Sn2ZnSr2OS6 in #113
functional: optB86b-vdW
average volume per atom: 24.6 Å3/atom